First-principles data

1. the aqueous cleavage of the Ge-Ge bond of Ge(OH)-Ge at a corner of a ten-atom cage cut from germanium and capped with H, as on a (111) face (a cluster model of germanium) by HF2⁻, 3 further explicit waters, etchant at 1 mol/L, an alternative to the lowest path found, associative path: r²SCAN-D4/SMD//B3LYP-D4 (remark: this method missed its lab check; rough, as a constrained structure stands in for a saddle; ωB97M-V's barriers for Ge and SiGe are far above those from measured etch rates) activation free energy at 25 °C (largest rise from the reactants or any earlier minimum) 121.7 kJ mol⁻¹
2. an O vacancy near the interface of SiO2 on the polar faces of 4H-SiC (model 3), 0.6 Å into the amorphous SiO2 from interface 2, the C face, (000-1), of 4H-SiC against SiO2, total charge 0, reaction: Si-C + HF → Si-F + H-C: DFT-r2SCAN (remark: one path at one site in one model; may include a change elsewhere in the stack; not checked against measurements) activation barrier in the forward direction 2.50 eV, E_TS − E_FS 3.33 eV, reaction energy -0.83 eV
3. sapphire (alumina), germanium at the aluminum position adjacent to an oxygen monovacancy (Ge(Al)–V(O)), N↑ − N↓ equivalent to 0 μB at q = +3 and 1 μB at q = +2, higher-lying local minimum at q = +3: HISS (remark: one charge is never the lowest (negative U); the pair isn't bound at some charges; such values missed their lab check) vertical PL energy, conduction band electron captured by the defect at q = +3 4.57 eV, vertical optical ionization energy, electron to the conduction band, initial charge state +2 8.31 eV, vertical emission energy for radiative hole capture at charge state +2 1.13 eV, vertical photoionisation energy for hole release from charge state +3 4.87 eV
4. gas-phase dissociation Zr(GeH3)(NMe2)3 → Zr(GeH3)(NMe2)2 + NMe2: r²SCAN-D4//ωB97X-D3(BJ) (remark: not checked against measurements) BDE(0 K) 3.78 eV